Calculated properties

crystal; symmetry; system; functional; result
GeSc2SeTe3; Imm2; -; PBE; calculated direct band gap 0.307 eV
Bi3LaV; Pbcm; -; PBE; max. atomic spin moment m_s 1.730 Bohr magnetons
Ba2FN; P-3m1; (0001) plane strained biaxially by +4.5%; PW91; m_h* (harmonic average over directions) 3.023 m_0
Ga4TeSeS2; P3m1; +0.8% biaxial strain in the (0001) plane; PBE+D3(BJ); V/N 25 Å^3/atom